First-principles data

Calculations on the close-packed steps (A and B in turn) on the (0001) surface of Co [P63/mmc] (single-layer height, without reconstruction) with LDA on rescaled PBEsol geometries (remark: not checked against measurements; not resolved from the numerical error) yield a step-step interaction coefficient A (energy per unit length A/w², terrace width w) of 15 meV Å.

Calculations on the step along [1-10] on the (110) surface of WSi2 (C11b structure, unreconstructed, one layer high) with LDA on rescaled PBEsol geometries (remark: not checked against measurements; not converged with the slab's thickness or the k-mesh; the unreconstructed terrace may be unstable against steps; not resolved from the numerical error) yield a step-step interaction coefficient A (energy per unit length A/w², terrace width w) of -763 meV Å.

Calculations on the A step (close-packed, with a square microfacet) on the (111) surface of Ni [Fm-3m] (single-layer height, without reconstruction) with RPBE on rescaled PBEsol geometries (remark: not checked against measurements; fitted to a few narrow terraces) yield a step-step interaction coefficient A (energy per unit length A/w², terrace width w) of 86 meV Å.